Calculated properties

| crystal | symmetry | case | functional | result | measured |
|---|---|---|---|---|---|
| CdInPTe | R3m | - | r²SCAN | E_f -0.39 eV atom⁻¹ | - |
| zinc-blende GaAs | - | +1.2% uniaxial strain along [111] | GFN1-xTB (tight binding) | lowest ω_opt(Γ) (< 0 if imaginary) 206.2 cm^-1 | - |
| RbK₃Ge₂As₄ | Cm | - | PBEsol | conduction-band effective mass 1.05 mₑ | - |
| Sb₄Se₃ | R3̄m | -1% uniaxial strain along [1-100] | MACE-MPA-0+D3(BJ) (machine-learned potential) | total energy per atom referenced to zero strain 0.295 meV/atom; uniaxial stress (tension positive) -0.347 GPa | - |
| LaSCl | Pnma | - | r²SCAN | low-frequency dielectric constant 20.6 | - |
| MgPb3Sn2Se6 | P3m1 | +5.4% shear strain between [11-20] and [1-100] | PBEsol | total energy per atom referenced to zero strain 6.947 meV/atom; tangential stress 1.560 GPa | - |
| IrTi | Pmma | - | optB86b-vdW | computed energy band gap 0.00 eV | IrTi (phase not stated): band gap 0 eV (a metal, no gap) |
| Mg2ZnO3 | Cc | +2.4% biaxial strain in the (001) plane | r²SCAN | distance from Zn to its farthest first-shell neighbor 2.009 angstrom; relative change in the (001) interplanar spacing -1.579 % | - |
| ZrAgAl | Amm2 | - | HSE06 | electronic DOS in a window of about ±0.4 eV centered on the Fermi energy 0.503 states/eV per atom | - |
| FeN₄ | P1̄ | -3% biaxial strain in the (001) plane, other dimensions held | PET-OMat-S (machine-learned potential) | total energy per atom referenced to zero strain 33.02 meV/atom; direction-averaged in-plane stress σ_ip (positive for tension) -25.72 GPa | - |
| TaMoAu | Cmmm | - | PET-OMat-S (machine-learned potential) | Voigt–Reuss–Hill shear modulus 58.88 GPa; E_VRH 161.0 GPa; highest Gamma-point phonon wavenumber of the calculated cell 214.8 cm^-1; Poisson's ratio from the Hill-averaged bulk and shear moduli 0.367; isotropic aggregate V_P 4.262 km s⁻¹; isotropic aggregate V_S 1.953 km s⁻¹ | - |
| In₂Ag₃LiCl₆ | C2 | - | PBEsol | E_f -0.77 eV atom⁻¹ | - |